Simulation summary

At the RPBE ΔSCF on r2SCAN+rVV10 geometries level, a surface Ru atom (bonded to 6 Al and 4 Ru, and to C and O of the adsorbate; 0.1 Å above the adsorbate-free surface's top heavy atom; one of 2 alike) beside intact adsorbed Co(CO)3(NO) on pristine RuAl(110) (adsorbed at a surface density of 1.00 × 10¹⁴ per cm²) (remark: its lab check passed, but had no case like this; at best metastable, as a reacted form is lower) shows a XPS chemical shift of Ru 3d5/2 from the substrate component of 0.17 eV.

According to r²SCAN, an In atom (neighbours O at 2.07, 2.08, 2.16 and 2.18 Å; nearest metal In at 3.15 Å; 1.9 Å from the defect) at an O vacancy (charge +1; the missing O was bonded to 2 In and 1 Ga; nearest metals In at 1.9 Å, In at 2.0 Å, Ga at 2.1 Å, Ga at 2.9 Å and In at 3.5 Å) in low-density a-InGaZnO₄ model with ρ = 5.24 g·cm⁻³ (remark: not checked against measurements; a learned potential made the glass; this method's Ga and In couplings were 30 to 70% too small in two measured radicals; the isotropic part lacks core polarization; this form is never the stable one in HSE06) has an a_iso(¹¹⁵In) of 1030 MHz, a ¹¹⁵In hyperfine interaction along the principal axis of weakest coupling of 972 MHz, a principal hyperfine parameter A_ii of ¹¹⁵In (second largest in magnitude) of 980 MHz and an A_max(¹¹⁵In) (hyperfine principal value of largest magnitude) of 1138 MHz.

According to rev-vdW-DF2, solid Y(C5HMe4)3 (C5HMe4 has SMILES Cc1c(C)c(C)[cH-]c1C) (molecular crystal, sp. gr. R3̄, Z(primitive) = 2) (remark: this method missed its lab check on differences between like compounds) has a vibrational zero-point energy of the vapour relative to the solid of -3.5 kJ mol⁻¹.

At the PBEsol + transition-state theory with r2SCAN vibrations level, an adatom of silicon on the Si-terminated (211) facet of Ta₂Si in the CuAl₂ structure (without surface reconstruction) (remark: the same calculation in r2SCAN missed its lab check on pure metals' adatoms; another, rearranged cut of this plane is lower; this ideal face wouldn't be stable in equilibrium) shows a log₁₀(D_∥ / cm² s⁻¹) of the defect at 300 °C, parallel to [1̄11] of -11.8.

According to r2SCAN+rVV10, the reaction Hf(NO3)4 → HfN4O12* (with its ring open) at a full inhibitor layer of butanethiol (bound by BuSH → C4H9S* + ½ H2; 6.1 per nm²), less one molecule per cell, on bare Cu(111) (1.48 nm² cell) (remark: not checked against measurements; the inhibitors move aside, over an unknown barrier) has a reaction energy with the products still adsorbed, referenced to the separated reactants of -1.21 eV.

At the HSE06 level, an oxygen vacancy in an O-excess (5.6 nm⁻²) stack of monoclinic HfO₂(010) between Mo(110) electrodes (1.9 Å from the outermost atomic plane of the electrode at interface 1, coordinated by 2 Hf and 1 Mo, 9.4×10¹³ cm⁻²) (remark: one site in one model; only its sign was checked against measurements) shows a ΔΦ_e, positive for increasing effective work function of -0.07 eV.

At the r2SCAN-D4//ωB97X-D3(BJ) level, the reaction SnH₂(NH₂)(g) + e⁻ → SnH(NH₂)⁻(g) + H(g) (remark: not checked against measurements) shows a 0 K thermochemical threshold energy of 0.96 eV.

According to LAK, CaCu4P2 [P42/mnm] (r2SCAN structure) has a ρλ along the a axis at constant λ of 47.2 ×10⁻¹⁶ Ω m², a ρλ along the c axis at constant λ of 20.0 ×10⁻¹⁶ Ω m² and a ρ_0λ from the directionally averaged conductivity in the constant-mean-free-path approximation of 32.5 ×10⁻¹⁶ Ω m².

According to r2SCAN+rVV10, an isolated Ir adatom on Ir(111) with in-surface Pb at a concentration of 1/4 ML (remark: this method missed its lab check on metal adatoms; a lower site may have been missed; the added element's arrangement is assumed; one such structure, met by chance) has an adsorption energy referenced to the free atom, for the incorporated or reconstructed state of -8.091 eV.

According to BEEF-vdW on rev-vdW-DF2 geometries, an ordered monolayer of the thiol C7H8S (R-SH → RS* + ½ H2, R = benzyl) on bare Ru(0001) (3.17 molecules per nm², 1 per cell) (remark: not checked against measurements) has a monolayer formation energy per molecule from the uncoated substrate and the vapor (negative values favorable) of -2.06 eV and a bare-substrate work function of 5.23 eV.

At the ωB97M-V//ωB97X-D3(BJ) level, the gas-phase abstraction MoF5 + H → MoF4 + HF (remark: this method missed its lab check on activation energies) shows a transition-state enthalpy relative to the separated reactants at 298 K for the triplet pathway of 36.6 kJ mol⁻¹.

According to HISS, an O vacancy with added SH near the interface of amorphous HfO2 on amorphous In2O3 (0.6 Å into the amorphous In2O3 from interface 1) (remark: one site in one model; a lower structure may be missing; the passivant doesn't stay bonded at the defect; includes a wider rearrangement of the stack; not checked against measurements) has a passivation reaction energy (negative if exothermic) exchanging atoms with orthorhombic S8 and H2 molecules (Fermi level at mid-gap of amorphous In2O3) of -1.77 eV and a reaction energy for passivating the defect with H₂S and liberating 1/2 H₂, Fermi level at the middle of the amorphous In₂O₃ band gap (exothermic negative) of -1.27 eV.